| compound | symmetry | case | theory | remark | result |
|---|---|---|---|---|---|
| alpha-quartz SiO2 | P3221 | interstitial Au, charge +2, spin 1/2, about C2 symmetry, nucleus: Si with 4 O at 1.57 to 1.70 Å, 2.91 Å from the atom with the most spin, mean of 2 alike | DD-PBE0 on HSE06 geometries | the isotropic part lacks core polarization | isotropic ²⁹Si hyperfine coupling a 4.00 MHz; axial ²⁹Si hyperfine coupling b (A∥ = a + 2b) 0.36 MHz |
| Ga1 N1 | - | interstitial Cu, charge +1, no free-carrier scattering, 1e20 defects/cm³ | HSE06 (partly with r²SCAN force constants) + T-matrix and Boltzmann transport | the same calculation in r2SCAN missed its lab check on dopants that give free carriers; the defect's scattering is probably a little low | mean phonon-defect scattering rate (1 THz) 0.076 ns⁻¹; mean phonon-defect scattering rate (1.5 THz) 0.52 ns⁻¹; mean phonon-defect scattering rate (2 THz) 2.6 ns⁻¹; mean phonon-defect scattering rate (3 THz) 86 ns⁻¹; mean phonon-defect scattering rate (4 THz) 91 ns⁻¹; mean phonon-defect scattering rate (6 THz) 92 ns⁻¹ |
| bromine loss from adsorbed SiBrCl₃ (SiBrCl₃* → SiCl₃* + Br*) on the Si/Ti-terminated C54-TiSi₂(131) slab with bulk axes a < b < c | - | - | r²SCAN+rVV10//rev-vdW-DF2 | not checked against measurements | reaction energy (each species adsorbed separately) -2.47 eV |
| the aqueous cleavage of the Si-N bond of Si(NHSiH3)2F-NHSiH3 (a cluster model of silicon nitride) by H3PO4 | - | 3 further explicit waters, etchant at 1 mol/L, associative path | B3LYP-D4/C-PCM | this method missed its lab check; ωB97M-V's Si-N barriers are far below those from measured etch rates | Gibbs energy rise at 25 °C (between the two points that set ωB97M-V's barrier) 44.2 kJ/mol |
| amorphous InGaO_x (In/Ga = 1/5) | - | O atom (bonded to 1 In and 2 Ga; 3.27 Å from the defect) at an O vacancy holding one H (charge -1; as H on metal; the missing O was bonded to 3 Ga; nearest metals Ga at 1.6 Å, In at 1.8 Å, Ga at 2.1 Å, Ga at 3.1 Å and Ga at 3.4 Å) | DFT (r2SCAN) | not checked against measurements; a learned potential made the glass; metals trap two of the electrons, and in HSE06 such forms are almost never as stable as charge +1; without the cell's charged background, about 0.2 eV higher per unit of positive charge; with the core hole its sign may differ | initial-state O 1s binding-energy shift (relative to its element's mean in the defect-free film) -0.22 eV; initial-state O 1s binding-energy shift (relative to the same atom without the defect) -0.39 eV |
| CH2CO adsorbed on Ru(10-11) | - | - | r²SCAN+rVV10//rev-vdW-DF2 | the same calculation in rev-vdW-DF2 missed its lab check | adsorption energy (negative if bound) -2.88 eV; formation energy (against CH4(g), H2O(g) and H2(g)) 1.41 eV |
| Al | Fm-3m | Al vacancy | PBEsol + defect scattering theory | - | residual resistivity in the dilute limit 1.37 μΩ cm per at.% |
| initially bare GaAs(110), after adsorbing 17.7 Cl per nm² | - | 1.35 nm² cell | HSE06//r²SCAN+rVV10 | a rebuilt layer, which a real surface needn't reach; r2SCAN+rVV10 missed its lab check on level shifts | shift of the vacuum level from the unmodified surface (against the potential deep in the slab) 1.34 eV |
| zinc blende GaN with Zn on 8.33% of the cation sites and Hf on 8.33% of the cation sites | - | stress-free, one quasi-random Ga40Zn4Hf4N48 cell | DFT (r2SCAN) | not checked against measurements | energy relative to the wurtzite phase 8.3 meV per formula unit |
| amorphous InGaZnO_x (In/Ga/Zn molar ratio 3/1/1) | - | In atom (bonded to 5 O; 2.97 Å from the defect) at interstitial H (charge +1; as a hydroxyl; nearest metals Zn at 2.5 Å, In at 2.7 Å, Zn at 2.7 Å, In at 2.8 Å and Zn at 2.8 Å) | DFT (r2SCAN) | such values missed their lab check, which had only other elements; a learned potential made the glass | quadrupole coupling C_Q of ¹¹⁵In 251 MHz; field-gradient asymmetry η 0.26 |
| amorphous InGaZnO_x (In/Ga/Zn molar ratio 2/2/1) | - | In atom (with a share of the trapped electrons; neighbours O at 2.21, 2.21 and 2.26 Å; nearest metal In at 3.15 Å; 3.88 Å from the defect) at interstitial H (charge -1; as a hydroxyl; nearest metals In at 2.6 Å, In at 2.6 Å, In at 2.8 Å, Zn at 3.1 Å and In at 3.2 Å) | LAK on r²SCAN geometries | such values missed their lab check, which had only other elements; a learned potential made the glass; metals trap two of the electrons, and in HSE06 such forms are almost never as stable as charge +1; includes a lasting rearrangement of the glass; the sign means little, as η is near 1 | quadrupole coupling C_Q of ¹¹⁵In -238 MHz; field-gradient asymmetry η 0.85 |
| pristine amorphous HfO₂ surface | - | top Hf atom (originally bonded to 5 O) carrying 4 OCH3 (the surface has 4 H on its O atoms), 1.19 nm² cell | r²SCAN+rVV10 | a state may be metastable; one patch of a glass that a learned potential made | Bader charge of the Hf atom 2.74 e; total Bader charge of the ligands -2.69 e; outward displacement of the Hf atom 0.72 Å; length of the Hf atom's shortest bond to the surface 2.17 Å; number of the Hf atom's remaining bonds to the surface 3 |
| gas-phase reaction HCHO → HCO + H | - | - | a collision-limit estimate on r²SCAN-D4//PBE0-D3(BJ) with Lindemann falloff | not checked against measurements | log10 of an upper bound on the rate constant in s⁻¹ (300 °C, in 100 Pa of N2) -20.9 |
| TiI* dissociation to Ti* and I* on the Al-terminated Al₃Ti(110) surface | - | - | r²SCAN+rVV10//rev-vdW-DF2 | the same calculation in rev-vdW-DF2 missed its lab check | activation barrier from the adsorbed reactant 0.98 eV |
| oxidation of the Ga–Sb bond in the GaSb cluster model Ga(OH)₂(H₂O)-SbH₂ by H₂O₂ in aqueous solution | - | 3 further explicit waters, etchant at 1 mol/L, multistep oxidation | ωB97M-V/SMD//B3LYP-D4 | this method missed its lab check; probably too high, as this functional overestimates saddles with a long O-O bond; includes the metal's uptake of water; the metal may hold too few waters | electronic energy of the second transition state relative to the separated reactants (Ga-O forms, Sb-O forms, Ga-Sb breaks and O-O breaks) 46.6 kJ/mol |
| 4H-SiC | P6₃mc | F dopant on a C site, 4H polytype, hexagonal (h) C site, charge +1, F relaxed off the site, no free-carrier scattering, averaged over directions | PBEsol (partly with r²SCAN force constants) + T-matrix and Boltzmann transport | the same calculation in r2SCAN missed its lab check on dopants that give free carriers; the defect's scattering is probably a little low; from a small supercell, whose images affect the defect strongly; rough, as an atom is too loosely held to be harmonic | threshold defect concentration (lowering the lattice thermal conductivity at 300 K by 10%) 1.2e+18 cm⁻³; threshold defect concentration (lowering the lattice thermal conductivity at 300 K by 50%) 3e+19 cm⁻³ |
| Sb-doped SiGe (F-43m, 6.25% of Ge sites substituted, 1.5×10²¹ cm⁻³) | - | ordered alloy, periodic array of neutral dopants, at the undoped r2SCAN lattice, no spin-orbit coupling | DFT (r2SCAN) | not checked against measurements | band velocity relative to the undoped band's (corrected for the array's band folding, at the Fermi surface) 1; spectral weight kept by the unfolded band (at the Fermi surface) 96 %; share of the band on Sb (at the Fermi surface) 8.0 %; share of the band on the replaced atom before doping (at the Fermi surface) 3.2 % |
| the reaction CH3N* → CH3* + N* on Co(0001) | - | - | r²SCAN+rVV10//rev-vdW-DF2 | not checked against measurements | reaction energy (each species adsorbed separately) 0.30 eV |
| c-Si (Fd-3m) containing 1.5×10²¹ Al atoms per cm³ on lattice sites (3.12 at.%) | - | periodic array of neutral dopants, at the undoped r2SCAN lattice, no spin-orbit coupling | TASK on r²SCAN geometries | the same calculation in HSE06 missed its lab check | optical effective mass (undoped host with as many holes in rigid bands) 0.362 m_e; unscreened plasma energy (undoped host with as many holes in rigid bands) 2.43 eV |
| N2H4 adsorbed on bare MgO(100) | - | coverage 0.71 per nm², intact | r²SCAN+rVV10 | - | adsorption energy (negative if bound) -0.93 eV |
| L12 Al3Sc(111) / about 5 Å of melt-quenched TaN / L12 Al3Sc(111) junction | - | the lowest in energy of 3 small samples, listed from the bottom up, close-packed rows parallel, the two leads aligned | DFT (r2SCAN) | a learned potential made the glass; the film has reacted with the leads | net Bader charge per area of the lower Al3Sc 8.2 e/nm²; net Bader charge per area of the TaN -15.8 e/nm²; net Bader charge per area of the upper Al3Sc 7.6 e/nm² |
| dissociative electron attachment to gas-phase NiO₂ yielding NiO⁻ + O | - | - | CCSD(T)//ωB97X-D3(BJ) | not checked against measurements; a ground state's spin is unsure | thermochemical threshold energy at 0 K 1.24 eV |
| SiH2Cl2 adsorbed on bare CoSi2(111), ending in a Si-Co-Si trilayer | - | coverage 0.91 per nm², intact | r²SCAN+rVV10 | not checked against measurements; at best metastable, as a reacted form is lower in r2SCAN+rVV10 | adsorption energy (negative if bound) -0.36 eV |
| antipolar orthorhombic (Pbca) HfO2 with Gd on 12.5% of the cation sites, Ge on 6.25% of the cation sites and compensating vacancies on 3.12% of the O sites | - | stress-free, one quasi-random Hf26Gd4Ge2O62 cell | DFT-LDA | not checked against measurements; a more distorted form of the stress-free antipolar phase is lower; 4f levels left out | calculated band gap (counting any defect levels) 3.2 eV |